Computed values

| Crystal | Symmetry | Case | Theory | Remark | Result |
|---|---|---|---|---|---|
| cubic Cu | Fm-3m, #225 | substitutional Co-F pair (both on Cu sites), 108-site cell, d = 4.61 Å (sites 4.37 Å apart), no host neighbours in common | r²SCAN | this method missed its lab check on indium's pairs in Cu and Ag; a lower filling of the d orbitals may be missing | binding energy (positive if they attract) 0.009 eV |
| short-circuited NbN(111)/Al0.86B0.14N(0001)/NbN(111) capacitor with a wurtzite film and N-terminated electrodes | - | 8 cation monolayers, zigzag-chain minority-cation order, rs-NbN epitaxially strained to the film, single-domain state | LDA on r2SCAN+rVV10 geometries | not checked against measurements; an electrode reconstructed; an interface reacted | out-of-plane electric field in the film (negative if it opposes the polarization) -5.5 MV/cm |
| zinc-blende GaAs | F-43m, #216 | platinum replacing gallium (Pt_Ga), charge +1, spin 1, about Cs symmetry, nucleus: As with 1 Pt at 2.44 Å and 3 Ga at 2.47 to 2.48 Å, 2.44 Å from the atom with the most spin | r2SCAN on HSE06 geometries | the ground state is unsure; sensitive to the k-mesh; the isotropic part lacks core polarization; in a test radical the isotropic part was over 25% off the all-electron value | isotropic ⁷⁵As hyperfine coupling a 107 MHz; axial ⁷⁵As hyperfine coupling b (A∥ = a + 2b) 34.4 MHz |
| amorphous oxide of Ga and Zn in the atomic ratio 5:1 | - | Zn atom (bonded to 4 O; 2.81 Å from the defect) at an O vacancy holding two H (charge 0; as two H on metals; the missing O was bonded to 3 Ga; nearest metals Ga at 1.7 Å, Ga at 1.9 Å, Ga at 2.1 Å, Zn at 2.9 Å and Ga at 3.0 Å) | HSE06 on r2SCAN geometries | such values missed their lab check; a learned potential made the glass | quadrupole coupling C_Q of ⁶⁷Zn -18.3 MHz |
| hexagonal WC | P-6m2, #187 | chlorine interstitial defect (Cl_i), most stable configuration, Cl on the site of a displaced C atom, 6 W and 9 C neighboring Cl, host C left off lattice positions | r²SCAN | - | vibrational energy ħω of Cl in the fixed host (lowest of three modes) 50 meV; vibrational energy ħω of Cl in the fixed host (middle of three modes) 52 meV; vibrational energy ħω of Cl in the fixed host (highest of three modes) 53 meV |
| hexagonal TiB2 | P6/mmm, #191 | fluorine interstitial defect (F_i), F2 partial pressure of 1 bar, provided no compound precipitates | RPBE on rescaled r2SCAN geometries | not checked against measurements | log10 of the solubility in F atoms per host atom (100 °C) -61.2; log10 of the solubility in F atoms per host atom (400 °C) -36.0; log10 of the solubility in F atoms per host atom (800 °C) -24.3 |
| V_O complex with 2 N replacing 2 neighboring O, near the a-HfO2/a-SiO2 interface | - | in the amorphous HfO2, 1.2 Å away from interface 1 | r²SCAN | one site in one model; a metastable level in HSE06; a nearby site is lower; a lower state of another sort isn't counted; the same calculation in HSE06 missed its lab check | transition level above valence band of amorphous HfO2 (+1/0) 0.91 eV |
| clean (0001) surface of cobalt | - | F atom (in F5W; bonded to W, and to Co of the surface; F-W 1.95 Å, F-surface Co 2.14 Å; one of 2 alike) of the adsorbed product of the step WF6 → WF5* + F*, coverage 1.19 × 10¹⁴ cm⁻² | RPBE ΔSCF on r2SCAN+rVV10 geometries | not checked against measurements; the product may have lower forms | core-level F 1s binding-energy shift (relative to F bonded to W in gaseous WF6, after adding the adsorbate-free surface's work function) -4.01 eV |
| bare 4H-SiC(11-20) | - | surface Si atom (bonded to 3 C, and to C of the adsorbate; 0.1 Å above the adsorbate-free surface's top heavy atom) beside reacted SiMe3(NMe2) (split into C4H12NSi (on C and Si) and CH3 (on Si)), coverage 0.93 per nm² | r2SCAN+rVV10 | other products may be lower | shortest bond length Si-C 1.83 Å; longest bond length Si-C 1.93 Å; bond length Si-C (to the adsorbate) 1.88 Å |
| the transition state of the gas-phase protolysis BBr3 + CH3SH → BBr2SCH3 + HBr | - | singlet path | ωB97X-D3(BJ) | - | B-Br distance (breaking bond) 2.47 Å; B-Br Mayer bond order (breaking bond) 0.54; H-S distance (breaking bond) 1.65 Å; H-S Mayer bond order (breaking bond) 0.43; B-S distance (forming bond) 1.89 Å; B-S Mayer bond order (forming bond) 1.02 |
| gas-phase proton-transfer reaction RuH2(O)F2 + H2 → RuH3(O)F + HF | - | - | r2SCAN-D4 on a saddle from the learned potential OrbMol-v2 | not checked against measurements; DFT didn't confirm this saddle; a species has a lower, rearranged form | transition-state electronic energy relative to the separated reactants (singlet path) 97.6 kJ/mol |
| HBr-modified a-InGaZnO4 (3.4 HBr per nm² added to the bare surface) | - | recoil ejection of Br from the surface, one trajectory with 4.614 eV imparted along the outward normal to the topmost atom, Br, held to the surface by 1 Br-In bond, 1.16 nm² surface cell at 0 K | r2SCAN molecular dynamics | the fragment may still share charge with the slab where its flight was stopped; a learned potential made the glass | force pulling the Br back (at 155.8 fs) 0.29 eV/Å |
| reaction Zr(C2H5)Cp2Cl* → Zr(C2H4)Cp2Cl* + H* on Al-terminated D023-ZrAl3(110) | - | - | r2SCAN+rVV10//rev-vdW-DF2 | the same calculation in rev-vdW-DF2 missed its lab check | activation barrier from the adsorbed reactant 1.04 eV |
| dissociation step *CCHCHCO → *CHCHC + *CO on the (100) facet of Ir | - | - | r2SCAN+rVV10//rev-vdW-DF2 | the same calculation in rev-vdW-DF2 missed its lab check | activation barrier from the adsorbed reactant 0.75 eV |
| H2O2 + GeH(GeH3)(SiH3)2 → H2O + Ge(OH)(GeH3)(SiH3)2 (in water) | - | solutes in molecular (undissociated) form, 1 M in pure water, implicit solvation only | LC-ωPBE-D3(BJ)/SMD//B3LYP-D4 | checked against only a few measurements | Gibbs energy of reaction at 25 °C -343.7 kJ/mol |
| amorphous oxide of In and Zn in the atomic ratio 1:2 | - | O atom (bonded to 2 In and 2 Zn; 2.83 Å from the defect) (the lower in coupling of 2 such) at an O vacancy holding one H (charge -1; as H on metal; the missing O was bonded to 1 In and 3 Zn; nearest metals Zn at 1.9 Å, Zn at 2.1 Å, In at 2.3 Å, Zn at 2.4 Å and Zn at 2.8 Å) | r²SCAN | such values missed their lab check; a learned potential made the glass; it may ionize in a larger cell; metals trap two of the electrons, and in HSE06 such forms are almost never as stable as charge +1 | quadrupole coupling C_Q of ¹⁷O -1.60 MHz; field-gradient asymmetry η 0.86 |
| Y on Hf's site in a stack of monoclinic HfO2(010) between Mo(110) electrodes | - | 2.6 Å from the electrode's outer plane at interface 1, at a site bonded to 1 Mo + 5 O, 9.4×10¹³ per cm² | LAK | one site in one model; not checked against measurements | formation energy at the electrode's Fermi level (against hcp Y and hcp Hf) -0.26 eV |
| α-CaF2 | - | gold replacing calcium (Au_Ca) | HSE | - | distance from the Au atom to its nearest neighbour, F (charge 0) 2.18 Å; displacement of the Au atom from the lattice site (charge 0) 0.00 Å; distance from the Au atom to its nearest neighbour, F (charge -3) 2.82 Å; displacement of the Au atom from the lattice site (charge -3) 1.18 Å |
| diamond cubic Si | Fd-3m, #227 | bismuth-silicon pair (Bi_Si–Si_i), charge 0, spin 1/2, about Cs symmetry, nucleus: Si with 4 Si at 2.33 to 2.41 Å, 3.22 Å from the atom with the most spin, mean of 2 alike | PBEsol on HSE06 geometries | the isotropic part lacks core polarization | isotropic ²⁹Si hyperfine coupling a -17.2 MHz; axial ²⁹Si hyperfine coupling b (A∥ = a + 2b) -0.64 MHz |
| hydroxylated monoclinic HfO2(-111), with 2.3 terminal OH and 2.3 bridging OH per nm² | - | band of the antisymmetric C-H stretch of CH2 bonded to Al and C (mixed with the antisymmetric C-H stretch of CH3 bonded to C; one mode per cell) at the reacting site after the step O-H* + AlEt3 → O-AlEt2* + C2H6, 1.3 nm² cell | GGA-PBEsol | the product may have lower forms | mean length of the stretching bonds 1.108 Å |
| AlH(CH3)2* → Al(CH3)2* + H* on Br-precovered, Al-terminated Al3Ta(110) (7.2 Br/nm²) | - | 1.4 nm² surface supercell | r2SCAN+rVV10//rev-vdW-DF2 | the same calculation in rev-vdW-DF2 missed its lab check on clean surfaces' barriers; the surface itself rearranges; the layer rearranges into a lower form than its reference; the layer has a lower arrangement that the search missed; the barrier may be too high, as the path starts above the reactants' lowest state; the saddle has no imaginary mode on a rigid slab; counts from the reactant's rearranged layer; the top may be too high, as its layer is in a higher form than the reactant's; may include a further rebuilding of the surface | activation barrier from the adsorbed reactant 0.97 eV |
| cubic AuAl2 | Fm-3m, #225 | V_Au–P complex, P coordination: 8 Al, incl. E_f(V_Au) vs. elemental Au, P source: PH3, H2 released | PBEsol on rescaled r2SCAN geometries | not checked against measurements | solution energy (without zero-point energy) 1.00 eV; solution energy (with zero-point energy from r2SCAN) 0.81 eV |
| SiO2/Si0.5Ge0.5(001) strained to Si | - | Si dangling bond (backed by two Si and one Ge, a centre of the Pb family) with added F near the interface, 0.9 Å from interface 1 on the Si0.5Ge0.5 side | TASK | one site in one model; one charge is only metastable; a lower structure may be missing; the passivant doesn't stay bonded at the defect; the defect moves or rebonds away from this site; its rebonding leaves an atom further out short of a bond; its depth differs with its charge; the same calculation in HSE06 missed its lab check | transition level above valence band of Si0.5Ge0.5 (0/-2) 1.59 eV; transition level above valence band of Si0.5Ge0.5 (-1/-2) 0.93 eV |
| monoclinic ZrO2 | - | niobium-fluorine pair (Nb_Zr–F_i), charge -1, spin 1/2, about C1 symmetry, nucleus: Zr with 7 O at 2.05 to 2.30 Å, 3.38 Å from the atom with the most spin | r2SCAN on HSE06 geometries | hardly checked against measurements for such a metal; the isotropic part is numerically unsure by about 3 MHz; the isotropic part lacks core polarization; in a test radical the isotropic part was over 25% off the all-electron value | isotropic ⁹¹Zr hyperfine coupling a -3.84 MHz |
| the aqueous cleavage of the Si-Ge bond of Si(GeH3)(OH)2-GeH3 (a cluster model of SiGe) by OH⁻ | - | 1 further explicit water, etchant at 1 mol/L, associative path | ωB97M-V/SMD//B3LYP-D4 | this method missed its lab check; with so few waters the barrier may be far off; ωB97M-V's barriers for Ge and SiGe are far above those from measured etch rates | Gibbs energy barrier at 25 °C (largest rise from the reactants or any minimum reached first) 51.7 kJ/mol; log10 of the Eyring rate per bond in s⁻¹ (25 °C, 1 mol/L of etchant) 3.7; log10 of the second-order Eyring rate constant per bond in L mol⁻¹ s⁻¹ (25 °C, dilute limit) 8.8 |
| one Sr atom on free-standing monolayer 1H-MoS2 with Nb in place of one Mo | - | at the transition state for passing through | r2SCAN+rVV10 | - | distance from the sheet's mid-plane 0.00 Å; Bader charge of Sr 1.19 e; Hirshfeld moment of Sr 0.06 μB; net spin moment 1 μB; shortest Sr-Mo distance 2.36 Å; shortest Sr-S distance 2.55 Å |
| amorphous oxide of In and Ga in the atomic ratio 1:1 | - | O atom (bonded to 1 In and 2 Ga; 2.75 Å from the defect) at interstitial H (charge -1; as H on metal; nearest metals Ga at 1.5 Å, Ga at 2.6 Å, Ga at 2.9 Å, In at 2.9 Å and Ga at 3.0 Å) | r²SCAN | not checked against measurements; a learned potential made the glass; usually not the lowest form at this charge; includes a lasting rearrangement of the glass; without the cell's charged background, about 0.2 eV higher per unit of positive charge; with the core hole its sign may differ | initial-state O 1s binding-energy shift (relative to its element's mean in the defect-free film) -0.06 eV; initial-state O 1s binding-energy shift (relative to the same atom without the defect) -0.20 eV |
| α-cristobalite SiO2(101) with 4.9 single silanols per nm² | - | band of the rock of CH3 bonded to Si (the highest in wavenumber of 3 such; 3 modes per cell) at the reacting site before the step O-SiMe3* + Sn(NMe2)4 → O-Sn(NMe2)3* + SiMe3(NMe2) (earlier: SiMe3(NMe2) binds at O-H and loses NMe2 as HNMe2), 1.6 nm² cell | rev-vdW-DF2 | not checked against measurements | infrared intensity (per cell, field normal to the surface) 22 km/mol |
| Al(CH3CH(CH2)CH3)I2 adsorbed on Al/Cu-terminated η2-CuAl(001) (axes b < c < a) | - | - | optB88-vdW//rev-vdW-DF2 | the same calculation in rev-vdW-DF2 missed its lab check on binding energies | harmonic free energy of adsorption at 10 Pa (200 °C) -1.17 eV; harmonic free energy of adsorption at 10 Pa (300 °C) -0.88 eV; harmonic free energy of adsorption at 10 Pa (400 °C) -0.60 eV |
| polar orthorhombic HfO2 (space group Pca2_1) with 6.25% of the cations replaced by Y and 6.25% by Ta | - | Hf28Y2Ta2O64 SQS (one configuration), (001) film strained biaxially by +2%, collective polarization reversal, o-t-o path | r2SCAN+rVV10 | not checked against measurements; the tetragonal structure is no minimum here, so the path may pass by others | energy of the reversed state relative to the start, with the dopants left in place -3.6 meV per formula unit; spontaneous polarization (half the charge switched along c) 45.4 μC/cm² |
| the gas-phase dissociation TaF5(OH2) → TaF5 + H2O | - | - | CCSD(T)//ωB97X-D3(BJ) | not checked against measurements | bond dissociation energy at 0 K 0.91 eV |
| silicon-rich hydrogenated amorphous silicon nitride (SiN:H) with 13% H (modelled as Si52N56H16) | - | reaction Si-H + H2 → Si-H + H2 of one molecule with one Si-H bond, at one 1.48 Å bond picked for a low product, with the attacked Si bonded to 2 H and 2 N, and the leaving H to 1 Si | rev-vdW-DF2 on r2SCAN+rVV10 geometries | not checked against measurements; the glass is a bond-switching model | energy of the molecule beside the bond before it reacts (relative to the free gas and the empty glass) -0.02 eV |